First-principles data

perovskite BaZrO3 with 1 La and 1 K for Ba per 8 formula units, most stable ordering identified (P-4m2), optimized at zero stress; r2SCAN+rVV10 (remark: not checked against measurements); average length of the bonds to zirconium: 2.099 Å; shortest Zr bond length: 2.084 Å; effective number of neighbours coordinating zirconium: 6; largest zirconium shift from the ideal position: 0.02 Å; largest oxygen shift from the ideal position: 0.36 Å
gaseous SiCpF, name: (cyclopentadienyl)fluorosilicon; binary-encounter-Bethe (BEB) theory on G0W0 levels//ωB97X-D3(BJ) (remark: this method missed its lab check); peak electron-impact total ionization cross section (TICS): 16.0 Å²